Al2O3 layer on the 4H-SiC(0001) surface, O atom (bonded to 4 Al at 1.89 to 2.02 Å; 2.8 Å into the amorphous Al2O3 from the interface at the Si face (0001) of 4H-SiC) in a stack; HSE06 ΔSCF (remark: atoms' shifts narrowly missed their lab check; one small model of the interface); EB − ⟨EB⟩ for O 1s (average taken inside the amorphous Al2O3) -0.19 eV
Pt(111) with 0.9×10¹⁴ Br/cm² on its terrace, etch step *Pt + *Br → PtBr(g) (the Pt is an adatom, and takes Br from the terrace), 1.07 nm² surface cell; r²SCAN+rVV10 (remark: its electronic state is in doubt; the saddle may be that of another motion); Pt-Br separation at the saddle point (bond formed in the reaction) 3.88 Å; r‡(Pt-Br), shorter of two cleaved bonds 3.22 Å; Pt–Br distance at the saddle point, longer of two bonds broken by the reaction 3.33 Å; lower bound on the imaginary frequency of the transition state 51 cm⁻¹
adsorbed layer of Ti atoms on Si-terminated C54-TiSi2(111), surface cell area 1.36 nm²; rev-vdW-DF2 (remark: lies above a mixture of thinner and denser layers in rev-vdW-DF2; the program warned about an electronic state); φ (coverage 4.4 nm⁻²) 3.59 eV; Bader net charge per adsorbed species (mean) at 4.4/nm² 0.93 e
am-In2O3, nearest metal to an H on metal at interstitial H (charge -1); LAK ΔSCF on r²SCAN geometries (remark: not checked against measurements; a learned potential made the glass; without the cell's charged background, about 0.2 eV higher per unit of positive charge; some sites include a lasting rearrangement of the glass; most sites probably have a lower form); ΔEB(In 3d) relative to the In average in the defect-free film (mean of 16 sites where the atom is In) -0.21 eV; minimum In 3d core-level binding-energy shift over 16 In sites (relative to the In mean in the defect-free film) -0.57 eV; maximum ΔEB(In 3d) over 16 In-occupied sites, referenced to the mean for In in the defect-free film 0.20 eV; chemical shift of the In 3d binding energy with respect to its average in the defect-free film, averaged over the 4 In atoms bound to 4 O and 1 H -0.04 eV; chemical shift of the In 3d binding energy with respect to its average in the defect-free film, averaged over the 11 In atoms bound to 5 O and 1 H -0.29 eV